First-principles data

Crystal, Symmetry, System, Method, Remark, Formation energy [eV]
SrPbTi2O6, Pmm2, "neutral V_O defect (site 1 of 4), 30-atom supercell, referenced to the pure elements", SCAN, doubtful: it includes the strain energy of another functional's geometry, 6.21